Computed values

Sc2MnIr3 (P6_3/mmc, no. 194)
functional: r²SCAN
states at the Fermi level: 0.65 per eV per atom

CaIrZnGa (Amm2, no. 38)
functional: r²SCAN
states at the Fermi level: 0.37 per eV per atom

Ba2AuGaP (P2_1/m, no. 11)
functional: r2SCAN+rVV10
states at the Fermi level: 0.40 per eV per atom

La6Ag2Al (Immm)
functional: r²SCAN
states at the Fermi level: 1.22 per eV per atom

SrAg5In (I-4m2, no. 119)
functional: r²SCAN
states at the Fermi level: 0.36 per eV per atom

Ta2NbS6 (C2/m, no. 12)
functional: r2SCAN+rVV10
states at the Fermi level: 0.39 per eV per atom

SrMg3 (Fm-3m, no. 225)
functional: r²SCAN
states at the Fermi level: 0.54 per eV per atom

ThSiH (Cmcm, no. 63)
functional: r²SCAN
states at the Fermi level: 0.41 per eV per atom